First-principles data

Within r2SCAN+rVV10, the reaction NH3(g) → N(surface) + 3/2 H2(g) on ruthenium (10-10) surface, bare before adsorption, with 6.5 × 10¹⁴ N atoms/cm² adsorbed (0.92 nm² cell) (remark: this method missed its lab check; r2SCAN+rVV10's magnetism here may be an artefact) is found to have a ΔEr averaged over coverage from 0 to this value of 0.27 eV.
Within rev-vdW-DF2, the reaction Co(CH2CHCH2)(CO)3* → Co(CH2CHCH)(CO)3* + H* on Co/Si-terminated CoSi(100) precovered with 6.4 Cl per nm² (1.56 nm² cell) (remark: this method missed its lab check on clean surfaces' barriers; the barrier may be too high, as the path starts above the reactants' lowest state; the surface itself rearranges; the layer rearranges into a higher form than its reference, and a lower one may exist) is found to have a ΔΔE_TS (covered − clean, each vs. gas phase) of 1.58 eV.
carbon on the oxygen site with added hydrogen near the interface of a-Al2O3 on a-InGaZnO4 (0.1 Å into the amorphous InGaZnO4 from interface 2) was studied in TASK (remark: one site in one model; a metastable level in HSE06; the glass itself may hold the carrier; the defect moves or rebonds away from this site; includes a wider rearrangement of the stack; an unsure charge correction; its depth differs with its charge; the same calculation in HSE06 missed its lab check), where its ε(+4/+3) − E_VBM, a-InGaZnO4 equals 0.11 eV.
The etch step (*Ge)(*GeH)2Ge• + ClF3(g) → (*Ge)(*GeH)2GeF + ClF2(g) (the dangling bond taking F from ClF3) on (110)-oriented germanium in which every top surface atom carries one H atom (1.36 nm² cell) was studied in RPBE//r2SCAN+rVV10 (remark: r2SCAN+rVV10 missed its lab check on barriers; a structure isn't fully relaxed; no saddle was found; other bonds change too; semilocal DFT tends to lower or remove radicals' barriers), where its overall energy barrier (largest increase from any state to a subsequent one, including desorption) equals 1.53 eV.
Within binary-encounter-Bethe (BEB) theory on G0W0 levels//ωB97X-D3(BJ), gaseous Cr(acac)3 (name: tris(acetylacetonato)chromium) (remark: not checked against measurements) is found to have a σ_ion (total, electron impact, 70 eV) of 52.7 Å², a σ_ion (total, electron impact, 100 eV) of 52.2 Å², a σ_ion (total, electron impact, 200 eV) of 42.6 Å², a σ_ion (total, electron impact, 500 eV) of 25.7 Å² and a σ_ion (total, electron impact, 1000 eV) of 15.7 Å².
A Ga atom (with a share of the trapped electrons; neighbours O at 1.89, 1.89 and 1.91 Å; nearest metal Ga at 2.41 Å; 1.41 Å from the defect) at an O vacancy (charge 0; the missing O was bonded to 3 Ga and 1 Zn; nearest metals Ga at 1.4 Å, Ga at 1.8 Å, Zn at 2.6 Å, Ga at 2.8 Å and Ga at 3.5 Å) in gallium zinc oxide (amorphous, 5 Ga per 1 Zn) was studied in LAK on r2SCAN geometries (remark: such values missed their lab check; a learned potential made the glass; includes a lasting rearrangement of the glass), where its ⁷¹Ga quadrupole coupling C_Q (eQV_zz/h) equals 24.2 MHz and its EFG asymmetry parameter η equals 0.33.
Ca on Y's site next to N on O's site in cubic Y2O3 (Ia-3) (charge +2, spin 1, on the Y site with 6 O at a mean 2.28 Å, about C1 symmetry, nucleus: O with 1 N at 1.26 Å, 1 Ca at 2.39 Å and 2 Y at 2.62 to 2.63 Å, 1.26 Å from the atom with the most spin) was studied in PBEsol on HSE06 geometries, where its a_iso(¹⁷O) equals -7.84 MHz, its A_dip(¹⁷O) (A∥ = A_iso + 2A_dip) equals 23.4 MHz, its CQ(¹⁷O) equals -7.33 MHz and its atomic spin population (Voronoi partitioning) equals 0.546 electrons.
Within optB88-vdW//rev-vdW-DF2, the reaction Al(CH3CH(CH2)CH3)(Me-amd)* → Al(Me-amd)* + CH3CH(CH2)CH3* on Al/Ru-terminated RuAl(110) (Me-amd: N,N'-dimethylacetamidinate) (remark: this method puts whole depositions too far uphill) is found to have a ΔE_rxn (species adsorbed separately) of 0.11 eV.
Within collision-limit rate theory on ωB97M-V//ωB97X-D3(BJ), the gas-phase ligand exchange Co(tmeda)Cl2 + AlH(CH3)2 → CoH(tmeda)Cl + Al(CH3)2Cl (tmeda: tetramethylethylenediamine) (remark: not checked against measurements; no saddle was found, and the real rate may be far lower) is found to have a log10 of an upper bound on the fraction of collisions that lead to reaction at 100 °C in the high-pressure limit of -0.7, a log10 of an upper bound on the fraction of collisions that lead to reaction at 200 °C in the high-pressure limit of -0.5, a log10 of an upper bound on the fraction of collisions that lead to reaction at 300 °C in the high-pressure limit of -0.4 and a log10 of an upper bound on the fraction of collisions that lead to reaction at 400 °C in the high-pressure limit of -0.3.
Within r2SCAN-D4//ωB97X-D3(BJ), the encounter complex of RuF5 and HN(CH3)2 in the gas-phase protolysis yielding Ru(N(CH3)2)F4 and HF (quartet) (remark: not checked against measurements) is found to have a ΔH(298 K) relative to separated reactants of -248.1 kJ/mol.
Within DFT-HSE06, silver at an interstitial site (Ag_i) in α-gallia (#167) (remark: a lower state may be missing; less sure for a partly filled d or f shell; the carriers may be the host's own; a charge may not be stable; the host's gap may be too narrow; the guest may have taken a host atom's site; this method missed its lab check) is found to have a transition level ε(4+/3+) measured from the VBM of 0.40 eV and a transition level ε(4+/3+) measured down from the CBM of 4.24 eV.
C6H6* → CHCHCHCHCHCH* on the (100) facet of Rh was studied in rev-vdW-DF2 (remark: this method missed its lab check), where its transition-state energy relative to the adsorbed reactant equals 1.60 eV and its saddle-point energy with respect to the gaseous reactant equals -1.32 eV.
Within PBE0-D3(BJ)//ωB97X-D3(BJ), the gas-phase dissociative ionization e⁻ + Ti(NHtBu)(OMe)3 → Ti(OMe)3⁺ + NHtBu + 2 e⁻ (remark: not checked against measurements) is found to have a thermochemical threshold at 0 K of 9.80 eV.
Within TASK on r2SCAN geometries, crystalline InGaZnO4 (R3m) at a substitutional I doping level of 1.4×10²¹/cm³ (O-site fraction 2.78%) (crystal with Ga and Zn in separate layers, periodic array of neutral dopants, site beside 1 Ga and 3 Zn, at the undoped r2SCAN lattice, no spin-orbit coupling) (remark: not checked against measurements) is found to have a relative band velocity at EF (doped/undoped, with the dopant-array band-folding correction) of 1.01, a band-unfolding weight on the Fermi surface of 91 %, a fraction of the band's weight on iodine at the Fermi surface of 1.4 % and a wavefunction weight of the undoped band on the replaced atom at kF of 1.1 %.
Platinum at an interstitial site (Pt_i) in GaAl3P4 (#215) (an ordered alloy) was studied in r2SCAN with HSE06 band edges (remark: a lower state may be missing), where its ZPL (e⁻ capture at q = +1) equals 1.73 eV, its reorganization energy for electron capture by the q = +1 defect equals 0.37 eV and its free-to-bound emission linewidth at 300 K (electron capture in charge state +1) equals 0.34 eV.
The reaction Sr-O + HCl → Sr-Cl + H-O of one molecule with one Sr-O bond in amorphous SrTiO3 (at one 2.5 Å bond picked as typical, with the attacked Sr bonded to 8 O, and the leaving O to 1 Ti and 3 Sr at angles of 94°, 106° and 114° to the bond) was studied in r2SCAN+rVV10 (remark: this method missed its lab check on reaction energies; a learned potential made the glass; other bonds change too; the search is unsure in glasses with a metal; the molecule falls apart with no barrier; the attacked bond doesn't fully break), where its G(products) − G(reactants) at 25 °C with each gas at 1 bar equals 0.14 eV, its G(products) − G(reactants) at 400 °C with each gas at 1 bar equals 0.73 eV and its G(products) − G(reactants) at 900 °C with each gas at 1 bar equals 1.50 eV.